DFT results

Q: What does DFT-r2SCAN give for a neutral interstitial hydrogen atom in monoclinic PtPd3Ge4 (#6) (pure-element reservoirs, 32-atom supercell) (remark: doubtful: it includes the strain energy of another functional's geometry)?
A: The energy of formation is 1.04 eV.

Q: What does PET-OMAD-S+D3(BJ) (machine-learned potential) give for neutral interstitial antimony in trigonal InGaAlSb3 (#156) (pure-element reservoirs, 24-atom supercell)?
A: The energy of formation is 1.83 eV.

Task: estimate the DFT (LDA) result for a neutral interstitial lithium atom in tetragonal ZnGeP2 (zinc germanium phosphide) (#115) (pure-element reservoirs, 32-atom supercell) (remark: doubtful: it includes the strain energy of another functional's geometry).
Answer: energy of formation -0.37 eV

Task: estimate the DFT-PBEsol result for neutral selenium on the tellurium site in a sheet of ordered AlTe0.5Se0.5 (pure-element reservoirs, 36-atom supercell).
Answer: energy of formation -0.87 eV

Q: What does DFT-PBE give for a neutral Co vacancy in Co (Fm-3m) (27-atom cell, from the pure elements) (remark: doubtful: it includes the strain energy of another functional's geometry)?
A: The energy of formation is 1.89 eV.
When Co (fcc, Fm-3m) is measured, the vacancy formation energy is 1.25 eV (polycrystal, 833 to 1333 K, inferred from quenched-in internal friction, attribution to single vacancies uncertain, quenching).

Task: estimate the DFT-PBE result for a neutral gold vacancy in cubic ordered K0.5Rb0.5Au (#225) (pure-element reservoirs, 32-atom supercell) (remark: doubtful).
Answer: energy of formation -0.03 eV

Task: estimate the DFT-PBE result for a neutral hafnium vacancy in rhombohedral Hf2CN (#166) (pure-element reservoirs, 28-atom supercell) (remark: doubtful: it includes the strain energy of another functional's geometry).
Answer: energy of formation 5.07 eV

Task: estimate the DFT (LDA) result for a neutral La vacancy in fcc La (Fm-3m) (36-atom cell, from the pure elements) (remark: doubtful: it includes the strain energy of another functional's geometry).
Answer: energy of formation 1.69 eV

Q: What does DFT-PBE give for a neutral tellurium vacancy in trigonal ordered CdSe0.5Te0.5 (#156) ((0001) biaxial strain ε = +1.5%, 36-atom cell, relative to the pure elements) (remark: doubtful)?
A: The energy of formation is 2.31 eV.

Task: estimate the PBE+D3(BJ) result for neutral interstitial arsenic in wurtzite aluminum arsenide (#186) (48-atom supercell, As-rich conditions) (remark: doubtful: it includes the strain energy of another functional's geometry).
Answer: energy of formation 2.49 eV

Task: estimate the DFT-PBE result for a neutral barium vacancy in orthorhombic YBa2Cu3O7 (#47) (pure-element reservoirs, 26-atom supercell).
Answer: energy of formation 7.25 eV

Task: estimate the r2SCAN+rVV10 result for a neutral sulfur vacancy (site 6 of 8) in triclinic NbWMo2S8 (#1) (pure-element reservoirs, 24-atom supercell) (remark: doubtful: it includes the strain energy of another functional's geometry).
Answer: energy of formation 3.11 eV

Task: estimate the DFT-PBEsol result for a neutral bismuth vacancy in a sheet of CdBiO2Cl (pure-element reservoirs, 20-atom supercell).
Answer: energy of formation 6.46 eV

Task: estimate the DFT-PBE result for a neutral silicon vacancy in trigonal NbSi2 (niobium disilicide) (#153) (27-atom supercell, Nb-rich conditions).
Answer: energy of formation 1.73 eV

Q: What does DFT-PBEsol give for a neutral Ir vacancy (site 1 of 2) in Ir4ZnAlB4 (C2/m) (30-atom cell, from the pure elements)?
A: The energy of formation is 2.95 eV.

Q: What does DFT-PBE give for a neutral Bi vacancy in Ga2AsBi (C222) (under -1.5% of biaxial strain in the (110) plane (on the ordered crystal's own axes), 32-atom cell, from the pure elements) (remark: doubtful)?
A: The energy of formation is 1.29 eV.